| Formula | System | Method | Remark | Result |
|---|---|---|---|---|
| amorphous Si3N4 with 4.3 NH2 and 4.3 NH per nm² | surface N atom (bonded to H and 2 Si, and to Al of the adsorbate; donating an H bond to N; 1.0 Å below the adsorbate-free surface's top heavy atom) beside intact adsorbed AlCl3, coverage 0.86 per nm² | HSE06 ΔSCF on r²SCAN+rVV10 geometries | its lab check passed, but had no case like this; one small patch, and a learned potential made the glass; the surface is metastable, as it has a lower form | N 1s XPS peak position on a binding-energy scale zeroed at the adsorbate-free surface's vacuum level and calibrated with one measured line 402.53 eV; N 1s binding energy shift relative to the substrate peak 1.46 eV |
| clean Si(100)-p(2×2) surface with asymmetric dimers | N atom (in C2H6N; bonded to 2 C, and to Si of the surface) of reacted Ta(NMe2)5 (split into C6H18N3Ta (on Si) and 2 × C2H6N (on Si)), coverage = 0.85/nm2 | HSE06 ΔSCF on r²SCAN+rVV10 geometries | its lab check passed, but had no case like this; other products may be lower | N 1s XPS peak position on a binding-energy scale zeroed at the adsorbate-free surface's vacuum level and calibrated with one measured line 403.40 eV |
| amorphous SiO2 with 4.1 OH per nm² | N atom (in a molecule with no bond to the surface; bonded to N and C; accepting an H bond from O) of intact adsorbed benzotriazole, coverage 0.69 per nm² | HSE06 ΔSCF on r²SCAN+rVV10 geometries | its lab check passed, but had no case like this; one small patch, and a learned potential made the glass; the surface is metastable, as it has a lower form | N 1s XPS peak position on a binding-energy scale zeroed at the adsorbate-free surface's vacuum level and calibrated with one measured line 405.59 eV |
| Ru(0001)-(2×2) with 0.25 ML of O in hcp sites | N atom (bonded to 3 F, and to Ru of the surface) of intact adsorbed NF3, coverage = 0.99/nm2 | RPBE ΔSCF on r²SCAN+rVV10 geometries | its lab check passed, but had no case like this; at best metastable, as a reacted form is lower | binding energy of the N 1s photoemission line (zero at the Fermi level, calibrated using one measured line) 404.85 eV |
| pristine AlN(10-10) | surface N atom (bonded to H and 3 Al; level with the adsorbate-free surface's top heavy atom) beside reacted HBr (split into Br (on Al) and H (on N)), coverage = 1.08/nm2 | PBEsol ΔSCF on r²SCAN+rVV10 geometries | its lab check passed, but had no case like this; other products may be lower | N 1s XPS peak position on a binding-energy scale zeroed at the adsorbate-free surface's vacuum level and calibrated with one measured line 402.37 eV; N 1s binding energy shift relative to the substrate peak 1.02 eV |
| pristine TiN(100) | surface N atom (bonded to 5 Ti, and to Si of the adsorbate; level with the adsorbate-free surface's top heavy atom) beside intact adsorbed SiH3(NiPr2), coverage = 0.86/nm2 | PBEsol ΔSCF on r²SCAN+rVV10 geometries | its lab check passed, but had no case like this | binding energy of the N 1s photoemission line (zero at the Fermi level, calibrated using one measured line) 397.60 eV; N 1s binding energy shift relative to the substrate peak 0.17 eV |
| gaseous tris(dimethylamido)bismuth (Bi(NMe2)3) | N atom (bonded to 2 C and Bi; one of 3 alike), isolated, in vacuum | PBEsol ΔSCF on r²SCAN+rVV10 geometries | its lab check passed, but lacked some of these elements | vacuum-referenced N 1s core-level binding energy calibrated against one experimental peak 403.20 eV; XPS chemical shift of N 1s vs. N bonded to 3 H in NH3(g) -2.32 eV |
| bare Ir(111) | N atom (in NH2; bonded to 2 H, and to 2 Ir of the surface; one of 2 alike) of the adsorbed product of the step N2H4 → NH2* + NH2* (N2H4 dissociates at its N-N bond), coverage 0.98 per nm² | r²SCAN ΔSCF on r²SCAN+rVV10 geometries | the product may have lower forms | binding energy of the N 1s photoemission line (zero at the Fermi level, calibrated using one measured line) 398.59 eV |
| hydroxylated monoclinic HfO2(-111), with 2.3 terminal OH and 2.3 bridging OH per nm² | N atom (bonded to 3 Si, and to Hf of the surface) of intact adsorbed trisilylamine, coverage 0.76 per nm² | r²SCAN ΔSCF on r²SCAN+rVV10 geometries | its lab check passed, but had no case like this | N 1s XPS peak position on a binding-energy scale zeroed at the adsorbate-free surface's vacuum level and calibrated with one measured line 402.34 eV |
| a-InGaZnO4 functionalized with OH at 6.9 groups/nm² | N atom (bonded to 2 C and Ta; one of 2 alike) of intact adsorbed Ta(NMe2)5, coverage = 0.86/nm2 | PBEsol ΔSCF on r²SCAN+rVV10 geometries | its lab check passed, but had no case like this; one small patch, and a learned potential made the glass; the surface is metastable, as it has a lower form; at best metastable, as a reacted form is lower | N 1s XPS peak position on a binding-energy scale zeroed at the adsorbate-free surface's vacuum level and calibrated with one measured line 402.20 eV |
| hydroxylated (0001) surface of wurtzite ZnO with 5.6 bridging OH groups per nm² | N atom (in C6H18HfN3; bonded to 2 C and Hf) of the adsorbed product of the step O-H* + Hf(NMe2)4 → O-Hf(NMe2)3* + HNMe2, coverage = 0.92/nm2 | PBEsol ΔSCF on r²SCAN+rVV10 geometries | its lab check passed, but had no case like this; the slab has an unscreened polarization field; the slab's own field lowers the top's lines by roughly 0.2 eV against the substrate's; the product may have lower forms | N 1s XPS peak position on a binding-energy scale zeroed at the adsorbate-free surface's vacuum level and calibrated with one measured line 401.33 eV |
| metal-insulator-metal stack (amorphous ZrO2, TiN(001) electrodes) | N atom (bonded to 5 Ti at 2.06 to 2.14 Å; in the electrode's outer plane) in a stack | r²SCAN ΔSCF | atoms' shifts narrowly missed their lab check; one small model of the interface; the stack has a lower, rebuilt form | nitrogen 1s photoelectron binding energy Eb below the Fermi level, calibrated to one experimental reference line 396.64 eV; N 1s chemical shift from the mean binding energy in the electrode interior -0.52 eV |